DFT results

Task: estimate the r²SCAN+SOC result for intermetallic TaSn₂ (space group #140).
Answer: energy of formation 0.04 eV/atom

Task: estimate the DFT-LDA result for ScCuGa (space group Pnma) (remark: doubtful: it includes the strain energy of another functional's geometry).
Answer: energy of formation -0.53 eV/atom

Task: estimate the vdW-DF-C09 result for the gold silver sulfide AuAg₂S₂ (space group #139) (remark: doubtful: it includes the strain energy of another functional's geometry).
Answer: energy of formation -0.05 eV/atom

Q: What does r2SCAN meta-GGA give for the zirconium hafnium selenide ZrHf₂Se (space group #63)?
A: The energy of formation is -0.70 eV/atom.

Q: What does vdW-DF-C09 give for CNb₂Se₂ (space group #164)?
A: The energy of formation is -0.90 eV/atom.

Task: estimate the MACE-MPA-0 (machine-learned potential) result for the barium copper manganese selenide BaCuMnSe₃ (space group #63).
Answer: energy of formation -0.91 eV/atom

Q: What does r²SCAN+D3(BJ) give for intermetallic NbAu (space group #67)?
A: The energy of formation is -0.15 eV/atom.

Task: estimate the r²SCAN+SOC result for Ag₂Au₃CuIn₄Sn₂ (space group #42) (remark: doubtful: it includes the strain energy of another functional's geometry).
Answer: energy of formation -0.13 eV/atom

Task: estimate the r²SCAN+rVV10 result for MgSc2MnO6 (space group R-3) (remark: doubtful: it includes the strain energy of another functional's geometry).
Answer: energy of formation -3.14 eV/atom

Task: estimate the r2SCAN meta-GGA result for cobalt phosphosulfide (CoPS) (space group #29).
Answer: energy of formation -0.63 eV/atom

Task: estimate the SevenNet-0 (machine-learned potential) result for HgSTeZn (space group #115).
Answer: energy of formation -0.35 eV/atom

Task: estimate the r²SCAN+SOC result for intermetallic SrMg₂In₆ (space group #71) (remark: doubtful: it includes the strain energy of another functional's geometry).
Answer: energy of formation -0.25 eV/atom